DFT results

- clean Si(001)-2×1, strained by +1.5% in its plane, neutral As atom on Si's site, lateral cell size 2.44 nm²: rev-vdW-DF2//r²SCAN+rVV10 (remark: r2SCAN+rVV10 missed its lab check; a carrier lies partly on the slab's underside; the reference's carrier lies at the surface, so it depends on that one's depth) segregation energy from the ninth atomic layer to the sixth atomic layer (negative if favourable) -0.1 eV